- orthorhombic Al8Cu3Ag2 (space group Cmmm), (110)-oriented surface, 13.7 Å thin film: r2SCAN electronic DOS in a window of about ±0.2 eV centered on the Fermi energy 0.308 states/eV per atom
- Ba2Mg6In (space group C2/m), (100) surface, 15.9 Å film: PBEsol (remark: doubtful) electronic DOS in a window of about ±0.2 eV centered on the Fermi energy 0.624 states/eV per atom
- tetragonal ScYAs (space group P4/nmm): PBEsol electronic DOS in a window of about ±0.2 eV centered on the Fermi energy 0.768 states/eV per atom
- trigonal Co3Ru (space group P-3m1): PBEsol electronic DOS in a window of about ±0.2 eV centered on the Fermi energy 0.975 states/eV per atom, electron spin polarization in an energy window around EF -23.65 %, largest atomic spin magnetic moment 1.658 Bohr magnetons
- monoclinic Al5Ag3 (space group Cm), (010)-oriented surface, 7.3 Å thin film: PBEsol electronic DOS in a window of about ±0.2 eV centered on the Fermi energy 0.393 states/eV per atom
- RhCo3 (space group Pm-3m), (311) surface, 5.4 Å film: r2SCAN electronic DOS in a window of about ±0.2 eV centered on the Fermi energy 0.823 states/eV per atom, electron spin polarization in an energy window around EF -69.10 %, largest atomic spin magnetic moment 2.184 Bohr magnetons
- MgZnGa (space group P-6m2): HSEsol electronic DOS in a window of about ±0.2 eV centered on the Fermi energy 0.285 states/eV per atom, average band velocity magnitude at EF 12.08 10⁵ m/s
- rhombohedral CoFe6 (space group R-3m), (0001)-oriented surface, 17.0 Å thin film: BEEF-vdW electronic DOS in a window of about ±0.2 eV centered on the Fermi energy 0.813 states/eV per atom, electron spin polarization in an energy window around EF 4.38 %, largest atomic spin magnetic moment 2.844 Bohr magnetons
- orthorhombic Ti2HfC (space group Cmmm): BLYP electronic DOS in a window of about ±0.2 eV centered on the Fermi energy 0.831 states/eV per atom, average band velocity magnitude at EF 2.792 10⁵ m/s
- LiTiTe2 (space group P-3m1), (11-20) surface, 9.7 Å film: LDA electronic DOS in a window of about ±0.2 eV centered on the Fermi energy 0.587 states/eV per atom, electron spin polarization in an energy window around EF 19.64 %, largest atomic spin magnetic moment 0.252 Bohr magnetons
- BaCo2N2 (space group I4/mcm), (101) surface, 10.0 Å film: vdW-DF2 electronic DOS in a window of about ±0.2 eV centered on the Fermi energy 0.496 states/eV per atom
- hexagonal Al3AuPt2Zr3 (space group P-62m), (10-10)-oriented surface, 17.7 Å thin film: r2SCAN electronic DOS in a window of about ±0.2 eV centered on the Fermi energy 0.503 states/eV per atom
- WAgCu (space group I4mm), (100) surface, 10.9 Å film: HSE06 electronic DOS in a window of about ±0.2 eV centered on the Fermi energy 0.448 states/eV per atom
- monoclinic WTi2 (space group P21/m), (010)-oriented surface, 11.2 Å thin film: HSE06 electronic DOS in a window of about ±0.2 eV centered on the Fermi energy 0.809 states/eV per atom
- cubic Ag2Pd6B (space group Fm-3m), (111)-oriented surface, 4.6 Å thin film: PBEsol (remark: doubtful) electronic DOS in a window of about ±0.2 eV centered on the Fermi energy 0.547 states/eV per atom
- hexagonal Ga4Sc3Ge2 (space group P-62m): r2SCAN electronic DOS in a window of about ±0.2 eV centered on the Fermi energy 0.391 states/eV per atom
- tetragonal Rh4Ru (space group I4/m), (001)-oriented surface, 3.8 Å thin film: LDA electronic DOS in a window of about ±0.2 eV centered on the Fermi energy 2.126 states/eV per atom
- rhombohedral Ca6Ba (space group R-3), (10-10)-oriented surface, 9.5 Å thin film: PBEsol electronic DOS in a window of about ±0.2 eV centered on the Fermi energy 1.629 states/eV per atom
- Sc3ZnAl3Ge2 (space group P-62m): PBEsol electronic DOS in a window of about ±0.2 eV centered on the Fermi energy 0.514 states/eV per atom, GH 60.02 GPa, E_Hill 148.8 GPa, second-order elastic constant C11 168.8 GPa, second-order elastic constant C12 64.31 GPa, second-order elastic constant C13 56.46 GPa
- tetragonal CuCoTi2 (space group P4mm), (110)-oriented surface, 8.6 Å thin film: r2SCAN+rVV10 (remark: doubtful) electronic DOS in a window of about ±0.2 eV centered on the Fermi energy 0.924 states/eV per atom, electron spin polarization in an energy window around EF -18.53 %, largest atomic spin magnetic moment 1.463 Bohr magnetons
- hexagonal Pt2Te (space group P63/mmc), (0001)-oriented surface, 8.7 Å thin film: mBEEF electronic DOS in a window of about ±0.2 eV centered on the Fermi energy 0.465 states/eV per atom
- TiTaSn (space group I4/mmm): HSE06 electronic DOS in a window of about ±0.2 eV centered on the Fermi energy 0.423 states/eV per atom
- RhPdAs (space group P-62m), (10-10) surface, 16.7 Å film: PBEsol electronic DOS in a window of about ±0.2 eV centered on the Fermi energy 0.363 states/eV per atom
- tetragonal Fe3Ta2La (space group P4/mmm), (110)-oriented surface, 6.4 Å thin film: r2SCAN electronic DOS in a window of about ±0.2 eV centered on the Fermi energy 0.898 states/eV per atom, electron spin polarization in an energy window around EF -11.99 %, largest atomic spin magnetic moment 2.498 Bohr magnetons
- hexagonal aluminum diboride (space group P6/mmm), (11-20)-oriented surface, 9.0 Å thin film: HSE06 electronic DOS in a window of about ±0.2 eV centered on the Fermi energy 0.165 states/eV per atom
- orthorhombic CuCo2Ru3 (space group Amm2), (010)-oriented surface, 3.9 Å thin film: r2SCAN (remark: doubtful) electronic DOS in a window of about ±0.2 eV centered on the Fermi energy 0.949 states/eV per atom, electron spin polarization in an energy window around EF -8.48 %, largest atomic spin magnetic moment 2.092 Bohr magnetons
- Sc2SbSe (space group R-3m): EV93 electronic DOS in a window of about ±0.2 eV centered on the Fermi energy 0.467 states/eV per atom, average band velocity magnitude at EF 4.975 10⁵ m/s
- ScVO3 (space group R-3), (0001) surface, 9.3 Å film: AM05 electronic DOS in a window of about ±0.2 eV centered on the Fermi energy 0.500 states/eV per atom, electron spin polarization in an energy window around EF 99.61 %, largest atomic spin magnetic moment 1.933 Bohr magnetons
- monoclinic AgCoLa2 (space group P21/m), (010)-oriented surface, 6.7 Å thin film: r2SCAN+rVV10 electronic DOS in a window of about ±0.2 eV centered on the Fermi energy 0.673 states/eV per atom
- triclinic Cu2NiLa (space group P-1), (001)-oriented surface, 18.0 Å thin film: HSE06 electronic DOS in a window of about ±0.2 eV centered on the Fermi energy 0.456 states/eV per atom
- TbNi2Ge2 (space group I4/mmm), (100) surface, 4.0 Å film: PBEsol electronic DOS in a window of about ±0.2 eV centered on the Fermi energy 2.107 states/eV per atom, electron spin polarization in an energy window around EF -66.38 %, largest atomic spin magnetic moment 5.751 Bohr magnetons
- cubic NiBaSb (space group P213), (001)-oriented surface, 13.6 Å thin film: HISS electronic DOS in a window of about ±0.2 eV centered on the Fermi energy 0.405 states/eV per atom